First-principles data

α-Al2O3 (space group R-3c), C on Al's site next to La on Al's site, charge 0, spin 1/2, about C1 symmetry; DD-PBE0 on HSE06 geometries; N↑ − N↓ summed over all Al atoms: 0.03 electrons; N↑ − N↓ summed over all C atoms: 0.70 electrons; N↑ − N↓ summed over all La atoms: 0.00 electrons; N↑ − N↓ summed over all O atoms: 0.27 electrons
aluminum nitride, substitutional K on the Al site, q = +1, S = 3/2, approximately C_3v symmetry; r2SCAN on HSE06 geometries (remark: a state with opposed spins is lower; the ground state is unsure); N↑ − N↓ summed over all Al atoms: -0.01 electrons; N↑ − N↓ summed over all K atoms: 0.13 electrons; N↑ − N↓ summed over all N atoms: 2.87 electrons